| Formula | Symmetry | Theory | Remark | Result |
|---|---|---|---|---|
| Sr2MgAg7 | P-4m2 | DFT (r2SCAN) | - | interband part of Im ε(ω) at a photon energy of 0.5 eV 77; interband part of Im ε(ω) at a photon energy of 0.75 eV 50; interband part of Im ε(ω) at a photon energy of 1 eV 30; interband part of Im ε(ω) at a photon energy of 1.25 eV 16; interband part of Im ε(ω) at a photon energy of 1.5 eV 15; interband part of Im ε(ω) at a photon energy of 2 eV 7.7 |
| C20H10Cl2N2O2 | P-1 | hybrid DFT (HSE06) | - | computed energy gap 1.9 eV |
| VFeNiRh | Pmmm | DFT (r2SCAN) | - | shear modulus μ 114 GPa; E 287 GPa; Poisson's ratio 0.26; density 9.03 g/cm3; bulk modulus of elasticity 202 GPa; universal anisotropy index (5G_V/G_R + K_V/K_R − 6) 0.83 |
| Ca3NiTiO6 | R-3c | r2SCAN+U | - | cell volume per atom 12 Å^3/atom |
| YLa2Se3 | Fddd | hybrid DFT (HSE06) | - | computed energy gap 0.0 eV |
| RuTi4 | R-3m | DFT (r2SCAN) | - | nearest-neighbour Ti–Ru distance 2.52 Å |
| KAu3Te2 | P-3m1 | r2SCAN with spin–orbit coupling | - | r2SCAN E_g w/ SOC 0.64 eV |
| AuMoTi3 | Cmcm | DFT (r2SCAN) | - | nearest-neighbour Ti–Au distance 2.72 Å; nearest-neighbour Ti–Mo distance 2.72 Å |
| RhCoZnO4 | Imma | r2SCAN+U | - | hole effective mass along the c axis 1.4 m_e; b-axis hole mass m_h,b 1.7 m_e; m_h* along a 3.2 m_e |
| OsNa3K2O6 | C2/m | DFT (r2SCAN) | - | E above hull 47 meV atom⁻¹; atomisation energy per atom 4.05 eV per atom; density 4.20 g/cm3; ΔH_f (incl. SOC) -1.546 eV per atom |
| In4Mg5 | P6_3/mcm | DFT (r2SCAN) | - | interband part of Im ε(ω) at a photon energy of 0.5 eV 186; interband part of Im ε(ω) at a photon energy of 0.75 eV 92; interband part of Im ε(ω) at a photon energy of 1 eV 67; interband part of Im ε(ω) at a photon energy of 1.25 eV 44; interband part of Im ε(ω) at a photon energy of 1.5 eV 29; interband part of Im ε(ω) at a photon energy of 2 eV 14 |
| Mn3CaRb4F12 | Im-3m | r2SCAN+U | - | largest sphere-integrated spin magnetic moment 4.23 μ_B |
| Ir4SrSi3 | P4/mmm | DFT (r2SCAN) | - | partial DOS of Sr 4d states at E_F per eV and Sr atom 0.27; partial DOS of Ir 5d states at E_F per eV and Ir atom 0.33; partial DOS of Si 3p states at E_F per eV and Si atom 0.21 |
| WTl3F7 | R3m | r2SCAN+U shifted to the HSE06 gap | - | n_⊥c (λ = 589 nm) 2.02; index of refraction along c at a wavelength of 589 nm 1.89 |
| Pb3Pt2NiY3 | P-62m | DFT (r2SCAN) | - | interband part of Im ε(ω) at a photon energy of 3 eV 20; interband part of Im ε(ω) at a photon energy of 5 eV 8.2 |
| InLiTe2 | Pna2_1 | r2SCAN+rVV10 | - | mean Li Bader volume 4.0 Å³; mean In Bader volume 24.3 Å³; mean Te Bader volume 51.3 Å³ |
| PtRhRuV | Pmmm | DFT (r2SCAN) | - | D(E_F) with spin-orbit interaction 0.49 per eV per atom; cohesive energy E_c including the spin-orbit interaction 5.69 eV per atom |
| Ga8Pd | I4/mmm | DFT (r2SCAN) | - | unscreened Drude plasma frequency ħω_p 9.21 eV; lowest principal unscreened plasma frequency 8.68 eV; lowest plasmon frequency 13.62 eV; Q_LSP (−ε′/ε″) at 633 nm 1.9; solar absorptance at zero transmittance 11 %; VLT (10 nm film) 12 % |
| GaAuCu14 | Amm2 | DFT (r2SCAN) | - | mean net atomic charge of Cu from Bader analysis 0.02 e; mean net atomic charge of Au from Bader analysis -0.68 e; mean net atomic charge of Ga from Bader analysis 0.39 e |
| Zn4Rh5Cr | P4/mmm | DFT (r2SCAN) | - | mean net atomic charge of Cr from Bader analysis 0.99 e; mean net atomic charge of Rh from Bader analysis -0.56 e; mean net atomic charge of Zn from Bader analysis 0.45 e |
| Ga16Rh3La4 | P4/mmm | DFT (r2SCAN) | - | L* 82; a* coordinate in CIELAB color space -1; CIE 1976 b* coordinate 2; CIELAB chroma C* 2 |
| Cu4Pt2Sr3 | C2/m | DFT (r2SCAN) | - | ħω_p 3.90 eV; rms Fermi velocity ⟨v_F²⟩^(1/2) 6.51 ×10⁵ m/s; ρ_0 × λ 21.9 ×10⁻¹⁶ Ω m²; plasma frequency along the direction where it is lowest 3.17 eV; largest principal value of ω_p 4.63 eV; ρλ product along the best axis 15.6 ×10⁻¹⁶ Ω m² |
| Ba2LaNpO6 | P21/c | DFT (r2SCAN) | - | valence-band separation E_v1 − E_v2 within the VBM spin channel 0.00 eV |
| C7H8N2O4S | P-1 | hybrid DFT (HSE06) | - | computed E_g (direct) 3.19 eV; computed band gap in the presence of spin-orbit coupling 3.13 eV |
| C12H10Cl2N2 | P2_1/c | r2SCAN+rVV10 | - | E above hull 293 meV atom⁻¹; atomisation energy per atom 4.98 eV per atom; density 1.58 g/cm3 |
| C10H18N2O8Zn | P2_1/c | r2SCAN+rVV10 | - | E above hull 180 meV atom⁻¹; atomisation energy per atom 4.47 eV per atom; density 1.70 g/cm3 |
| Ni3Pr7 | P6_3mc | DFT (r2SCAN) | - | 11 component of the elastic stiffness tensor in Voigt notation 61.8 GPa; 12 component of the elastic stiffness tensor in Voigt notation 46.6 GPa; 13 component of the elastic stiffness tensor in Voigt notation 33.9 GPa; 33 component of the elastic stiffness tensor in Voigt notation 68.2 GPa; 44 component of the elastic stiffness tensor in Voigt notation 10.8 GPa |
| WPrN3 | R3c | r2SCAN shifted to the HSE06 gap | 4f levels left out | computed offset of the absorption onset above the band gap 0.22 eV; energy at which direct absorption first reaches 10 per micrometre 2.77 eV; direct contribution to the absorption coefficient at 589 nm 0.00 per μm; η_max of an ideal 0.5 μm thick solar cell (direct transitions only) 12.9 % |
| Ga4MnO8 | C2/m | hybrid DFT (HSE06) | - | maximum magnitude of the atomic-sphere moment μ(Mn) 2.63 μ_B |
| Ni4La2Ge3As | P4mm | DFT (r2SCAN) | - | partial DOS of La 5d states at E_F per eV and La atom 0.70; partial DOS of La 4f states at E_F per eV and La atom 0.078; partial DOS of Ni 3d states at E_F per eV and Ni atom 0.77; partial DOS of Ge 4s states at E_F per eV and Ge atom 0.044; partial DOS of Ge 4p states at E_F per eV and Ge atom 0.38; partial DOS of As 4s states at E_F per eV and As atom 0.032 |
| ZnNiGe | P4/nmm | DFT (r2SCAN) | - | interband part of Im ε(ω) at a photon energy of 0.5 eV 39; interband part of Im ε(ω) at a photon energy of 0.75 eV 33; interband part of Im ε(ω) at a photon energy of 1 eV 25; interband part of Im ε(ω) at a photon energy of 1.25 eV 15; interband part of Im ε(ω) at a photon energy of 1.5 eV 12; interband part of Im ε(ω) at a photon energy of 2 eV 13 |
| melilite CoSr2Ge2O7 | - | r2SCAN+U | - | effective hole mass parallel to the ab plane 18 m_e |